DFT results

[HSE06 (relaxed in HSE06)] V_O filled by one H in amorphous In-W-O, In:W = 5:1 (remark: a learned potential made the glass; not checked against measurements): σ(ΔE) over sites per H for vacancy filling from H2(g), q_empty = 0, q_filled = +1, EF = E_CBM = 1.03 eV